Computed values

When RhB$_{12}$S$_{11}$O$_{54}$ (P1) is calculated with r2SCAN+rVV10 (remark: the magnetic order is undecided), the maximum atomic magnetic moment μ$_{max}$ is 0.30 Bohr magnetons, the volume magnetization μ$_{0M}$ is 0.01 T and the magnetic energy difference ΔE = E$_{other}$ − E$_{FM}$ (lowest-energy other order) is 0.0 meV per magnetic atom.

We ran r2SCAN+rVV10 on MgV$_2$O$_5$ (Cmcm) and found that its maximum atomic magnetic moment μ$_{max}$ is 0.69 Bohr magnetons, its volume magnetization μ$_{0M}$ is 0.00 T and its magnetic energy difference ΔE = E$_{other}$ − E$_{FM}$ (lowest-energy other order) is -5 meV per magnetic atom.

We ran r2SCAN+U on Nb$_8$Mo$_7$SbO$_{32}$ (Fmmm) (remark: the magnetic order is undecided) and found that its maximum atomic magnetic moment μ$_{max}$ is 1.72 Bohr magnetons, its volume magnetization μ$_{0M}$ is 0.06 T, its magnitude of the spin polarization at the Fermi level is 61 % and its magnetic energy difference ΔE = E$_{other}$ − E$_{FM}$ (lowest-energy other order) is -65 meV per magnetic atom.

We ran r2SCAN+rVV10 on Y$_2$N (R$\bar{3}$m) and found that its maximum atomic magnetic moment μ$_{max}$ is 0.12 Bohr magnetons, its volume magnetization μ$_{0M}$ is 0.00 T, its magnitude of the spin polarization at the Fermi level is 0.00 % and its magnetic energy difference ΔE = E$_{other}$ − E$_{FM}$ (lowest-energy other order) is -13 meV per magnetic atom.

When ScNb$_2$O$_6$ (P4$_2$/mnm) is calculated with DFT-r2SCAN, the maximum atomic magnetic moment μ$_{max}$ is 0.19 Bohr magnetons, the volume magnetization μ$_{0M}$ is 0.00 T, the magnitude of the spin polarization at the Fermi level is 0.00 % and the magnetic energy difference ΔE = E$_{other}$ − E$_{FM}$ (lowest-energy other order) is -12 meV per magnetic atom.

We ran r2SCAN+U+rVV10 on FeIrBr$_6$ (P$\bar{3}$1c) and found that its maximum atomic magnetic moment μ$_{max}$ is 3.98 Bohr magnetons, its volume magnetization μ$_{0M}$ is 0.00 T and its magnetic energy difference ΔE = E$_{other}$ − E$_{FM}$ (lowest-energy other order) is -9 meV per magnetic atom.

When LaCoGe (P4/nmm) is calculated with DFT-r2SCAN, the maximum atomic magnetic moment μ$_{max}$ is 1.48 Bohr magnetons, the volume magnetization μ$_{0M}$ is 0.00 T, the magnitude of the spin polarization at the Fermi level is 0.00 % and the magnetic energy difference ΔE = E$_{other}$ − E$_{FM}$ (lowest-energy other order) is -33.4 meV per magnetic atom.

When CaCoC2 (Amm2) is calculated with DFT-r2SCAN, the maximum atomic magnetic moment μ$_{max}$ is 1.07 Bohr magnetons, the volume magnetization μ$_{0M}$ is 0.00 T, the magnitude of the spin polarization at the Fermi level is 0.00 % and the magnetic energy difference ΔE = E$_{other}$ − E$_{FM}$ (lowest-energy other order) is -15 meV per magnetic atom.